First-principles data

With optB88-vdW//rev-vdW-DF2, we obtain for Ni(acac)2 adsorbed on Al/Ni-terminated NiAl(110) precovered with 21.9 Ni per nm² (1.64 nm² cell, acac: acetylacetonate) (remark: the same calculation in rev-vdW-DF2 missed its lab check on clean surfaces; the program warned about an electronic state) an adsorption energy ΔE$_{ads}$ (exothermic negative) of -3.28 eV.
Calculations on atomic F adsorbed on fluorinated wurtzite ZnO(10-10), with 11.9 F per nm² (adsorbate loading of 0.75 per nm²) with rev-vdW-DF2//r2SCAN+rVV10 (remark: not checked against measurements; the gap nearly closes, so it's sensitive to the cell and method; the surface is metastable, as it has a lower form; a bond of the surface opens) yield an adsorbate binding energy E$_{b}$ (more negative = stronger binding) of -2.54 eV and an adsorption energy using one-half the total energy of free F$_{2}$ as the zero of -1.37 eV.
Calculations on SiF$_{2}$ on α-cristobalite SiO$_{2}$(101) with 2.4 trimethylsiloxy and 2.4 OH groups per nm² (undissociated, 0.61 molecules/nm²) with ωB97M-V//r2SCAN+rVV10 (remark: not checked against measurements; distant slab atoms move, so it may depend on the cell's size; one of several forms of this termination; at best metastable, as a reacted form is lower in r2SCAN+rVV10) yield an adsorbate binding energy E$_{b}$ (more negative = stronger binding) of -0.64 eV.
Calculations on chd adsorbed on Ni(111) (chd: 1,3-cyclohexadiene) with RPBE//rev-vdW-DF2 (remark: the same calculation in rev-vdW-DF2 missed its lab check) yield an adsorption energy ΔE$_{ads}$ (exothermic negative) of -0.13 eV and an E$_{f}$ (vs. CH$_{4}$(g), H$_{2}$(g)) of 7.14 eV.
Calculations on Al(C$_{2}$H$_{5}$)$_{3}$(ads) on Al-terminated CuAl$_{2}$(001), θ phase with rev-vdW-DF2 (remark: this method missed its lab check) yield an adsorption energy ΔE$_{ads}$ (exothermic negative) of -1.23 eV and a formation energy E$_{f}$ with respect to solid aluminum and gaseous CH$_{4}$ and H$_{2}$ of 3.18 eV.
With RPBE-D3//r2SCAN+rVV10, we obtain for SiCl$_{4}$ on 2×1-reconstructed Si$_{0.5}$Ge$_{0.5}$(100) with both atoms of each dimer capped by one H (undissociated, 0.82 molecules/nm²) (remark: not checked against measurements; one random arrangement of the alloy) an adsorbate binding energy E$_{b}$ (more negative = stronger binding) of -0.31 eV.
Calculations on CH$_{3}$C(O)CHCCH$_{2}$/Mo(321) with optB88-vdW//rev-vdW-DF2 (remark: the same calculation in rev-vdW-DF2 missed its lab check) yield an adsorption energy ΔE$_{ads}$ (exothermic negative) of -4.47 eV and a formation energy relative to CH$_{4}$(g), H$_{2}$O(g) and H$_{2}$(g) of 2.67 eV.
Calculations on NH$_{2}$ on clean Ta(110) (undissociated, 0.81 molecules/nm²) with RPA@PBEsol//r2SCAN+rVV10 (remark: not checked against measurements) yield an adsorbate binding energy E$_{b}$ (more negative = stronger binding) of -3.75 eV.